Simulation summary

otherwise H-covered diamond(110), reaction Cl* → Cl(g) (desorption of a radical) at a surface C atom, a neighbouring C bears H, 1.07 nm² cell
functional: r2SCAN+rVV10
C-Cl interatomic distance before bond rupture: 1.95 Å